2H-molybdenum disulfide (P6$_3$/mmc, #194), H$_\text{i}$-H$_\text{i}$ associate, 2H polytype, at the measured lattice, charge 0, Ci symmetry / DFT-PBEsol / bond length H-H (at the defect) 0.782 Å
transition state for diffusion of O into the Al-terminated θ-CuAl2(001) surface, O coverage 9.6 nm⁻² (7 per cell), least strongly bound atom between its lowest-energy surface and subsurface (depth ≤ 2.15 Å) sites, others stay on the surface / rev-vdW-DF2 (remark: the layer reconstructs the surface, and other reconstructions may be lower; a whole plane shifted sideways, so it may depend on the slab's size) / largest displacement of a host atom (in the cell, from all its O atoms together) 1.43 Å / strain energy of the host lattice (in the cell, from all its O atoms together) 2.62 eV
reaction of adsorbed cyclo[C(CHCH)CH(O)CHCHCHCH] with adsorbed O to adsorbed cyclo[C(CHC)CH(O)CHCHCHCH] and OH on Ru(10-11) / rev-vdW-DF2 / C-H distance in the transition state (breaking bond) 1.39 Å / H-O distance in the transition state (forming bond) 1.24 Å / magnitude of the transition state's imaginary frequency (rigid slab) 1478 cm-1 / net Bader charge on the adsorbate in the transition state -2.01 e / zero-point correction to the forward barrier -0.12 eV
gaseous SiF3(OEt)⁻, doublet, anion of: ethoxytrifluorosilane / ωB97X-D3(BJ) (remark: the ion is at best metastable) / zero-point energy 2.130 eV
gaseous AlMe2(SH), name: dimethyl(sulfanyl)aluminium / r2SCAN-D4//ωB97X-D3(BJ) (remark: not checked against measurements) / vertical ionization energy 9.42 eV / adiabatic ionization energy 9.04 eV / adiabatic electron affinity 0.31 eV / anion vertical detachment energy 1.15 eV
polar orthorhombic (Pca21) Hf0.5Zr0.5O2 with Al on 3.12% of the cation sites and F on 1.56% of the anion sites, stress-free, one quasi-random Zr16Hf15AlO63F cell / r2SCAN+rVV10 / mean Bader charge of Al 2.60 e / mean Bader charge of Hf 2.73 e / mean Bader charge of Zr 2.69 e / mean Bader charge of O -1.36 e / mean Bader charge of F -0.88 e
gaseous Cu(allyl)2, name: bis(allyl)copper / binary-encounter-Bethe (BEB) theory on Hartree-Fock orbitals with an ωB97M-V threshold (remark: not checked against measurements; its ionization threshold is unsure; Hartree-Fock's electronic state may differ from DFT's) / peak total electron-impact ionization cross section 17.3 Å² / electron energy at the peak of the ionization cross section 78 eV
polar dissociation of an isolated LaCl$_2$(NCO) molecule to LaCl(NCO)⁺ and Cl⁻ by electron impact / r2SCAN-D4//ωB97X-D3(BJ) (remark: not checked against measurements) / thermochemical threshold energy at 0 K 7.49 eV
reaction CN* → C* + N* on Al-terminated Al$_3$Ti(110) / optB88-vdW//rev-vdW-DF2 (remark: the same calculation in rev-vdW-DF2 missed its lab check) / activation barrier from the adsorbed reactant 0.91 eV
silicon, Fe$_\text{i}$-H$_\text{i}$ associate, charge 0, spin 3/2, about Cs symmetry, nucleus: Si with 4 Si at 2.36 to 2.39 Å, 2.94 Å from the atom with the most spin / r2SCAN on HSE06 geometries / net spin on the atom (in its Voronoi cell) -0.007 electrons
reaction of the HF$_2$⁻ anion with Sn(OH)$_3$–OSn(OH)$_3$ (model compound for SnO$_2$) that cleaves the Sn–O linkage in water, no further explicit waters, etchant at 1 mol/L, a path on which the metal first binds the new group / ωB97M-V/SMD//B3LYP-D4 (remark: this method missed its lab check; includes the metal's uptake of water; the metal may hold too few waters; with so few waters the separated reactants lie too high, so the etchant seems too reactive; forms with a further bridge, which can be much lower, were left out) / Gibbs energy of the reactant complex relative to the separated reactants (25 °C) -16.4 kJ/mol / Gibbs energy of the first transition state relative to the separated reactants (Sn-F forms and H transfer, 25 °C) -9.4 kJ/mol / Gibbs energy of the intermediate relative to the separated reactants (with the bond whole and a new group other than water on the metal, 25 °C) -60.5 kJ/mol / Gibbs energy of the second transition state relative to the separated reactants (Sn-O breaks and H transfer, 25 °C) 13.6 kJ/mol / Gibbs energy of the product complex relative to the separated reactants (25 °C) -76.4 kJ/mol
a-In–Ga–Zn–O with cation ratio In:Ga:Zn = 2:2:1, O atom (bonded to 1 In, 1 Ga and 1 Zn; 3.82 Å from the defect) at interstitial H (charge -1; as H on metal; nearest metals Ga at 1.6 Å, In at 2.5 Å, Zn at 3.3 Å, Zn at 3.3 Å and In at 3.3 Å) / DFT (r2SCAN) (remark: not checked against measurements; a learned potential made the glass; usually not the lowest form at this charge; without the cell's charged background, about 0.2 eV higher per unit of positive charge; with the core hole its sign may differ) / initial-state O 1s binding-energy shift (relative to its element's mean in the defect-free film) -0.21 eV / initial-state O 1s binding-energy shift (relative to the same atom without the defect) 0.00 eV
bare Cu(111), reaction MoF6 → MoF5* + F*, 0.88 nm² cell, gas at 10 Pa / transition-state theory on rev-vdW-DF2//r2SCAN+rVV10 (remark: this method missed its lab check on sticking probabilities; the product can fall back, so it assumes a further step that takes 1 s) / log10 of the net rate per site in s⁻¹, ignoring competing reactions (150 °C) -15.0 / log10 of the net rate per site in s⁻¹, ignoring competing reactions (250 °C) -14.3 / log10 of the net rate per site in s⁻¹, ignoring competing reactions (350 °C) -13.8 / log10 of the net rate per site in s⁻¹, ignoring competing reactions (450 °C) -13.4
single Na atom on Se-deficient freestanding monolayer InSe, one Se atom removed from the top surface, landing site when arriving from above / r2SCAN+rVV10 (remark: this method missed its lab check) / height above the sheet's mid-plane 4.41 Å
gaseous CrOF3, name: trifluorooxochromium / ωB97M-V//ωB97X-D3(BJ) (remark: not checked against measurements; unsure, as CCSD(T) disagrees; the double hybrid and the other functionals disagree) / vertical ionization energy 12.03 eV / adiabatic ionization energy 11.56 eV
chlorine–titanium neutral-atom pair in isolation, unrestricted formalism, lowest electronic state obtained / scalar-relativistic LDA (remark: unlike r2SCAN's) / net number of unpaired spins (1 Å apart) 3 / net number of unpaired spins (1.1 Å apart) 3 / net number of unpaired spins (1.8 Å apart) 1
gas-phase reaction WOCl4 + H2O → WOCl3(OH) + HCl / CCSD(T)//PBE0-D3(BJ) (remark: not checked against measurements) / reaction enthalpy at 298 K 0.0 kJ/mol
gaseous LaCl2I, name: dichloroiodolanthanum / ωB97M-V//ωB97X-D3(BJ) / La 5d share of the extra electron's orbital in the relaxed anion 56 % / La 6s share of the extra electron's orbital in the relaxed anion 39 % / share of the extra electron's orbital in the relaxed anion that lies outside the free atoms' occupied shells 5 % / root-mean-square radius of the extra electron's orbital in the relaxed anion 2.3 Å
amorphous InGaZnO4 with 6.9 OH per nm², C atom (bonded to 3 H and Al; one of 2 alike) of intact adsorbed AlMe2(OiPr), coverage 0.86 per nm² / PBEsol ΔSCF on r2SCAN+rVV10 geometries (remark: not checked against measurements; one small patch, and a learned potential made the glass; the surface is metastable, as it has a lower form; a bond of the surface opens) / core-level C 1s binding-energy shift (relative to C bonded to 3 H and Al in gaseous AlMe2(OiPr)) -1.50 eV
amorphous SiO$_2$ with a surface F density of 4.1 nm⁻², aniline adsorbed, simulation cell cross-section 1.45 nm² / HSE06-D3(BJ)//r2SCAN+rVV10 (remark: not checked against measurements; one patch of a glass that a learned potential made; the slab has a lower form) / molecular adsorption energy (negative if bound) -0.79 eV
a free-standing (112) film of 3 cation layers cut from anatase (I41/amd) TiO2, bare / r2SCAN+rVV10 (remark: the same calculation in HSE06 missed its lab check; the k-mesh can miss a band edge) / ionisation energy (from the bulk band edge, mean of both faces) 8.19 eV
dimolybdenum nitride (I4$_1$/amd, #141), Ni hopping between interstitial positions / PBEsol on r2SCAN geometries (remark: not checked against measurements; the host's order may not be its lowest; the perfect host can distort, which makes this less sure; a lower, rearranged form of the interstitial may be missing) / migration barrier (in all three dimensions) 2.23 eV / solution energy at the highest saddle (against bulk Ni) 4.48 eV
clean Ge(100)-p(2×2) surface with asymmetric dimers, Cl atom (in Cl3Hf; bonded to Hf; Cl-Hf 2.29 Å) of the adsorbed product of the step HfCl4 → HfCl3* + Cl*, areal coverage of 0.78 per square nanometer / r2SCAN on r2SCAN+rVV10 geometries (remark: the product may have lower forms) / Bader charge of Cl (ground state) -0.55 e
Ti(HI)(NH)* → Ti(NH)* + HI* on N/Ti-terminated TiN(100) / rev-vdW-DF2 (remark: this method missed its lab check; the top lies below the separated reactants or products) / activation barrier from the adsorbed reactant 0.42 eV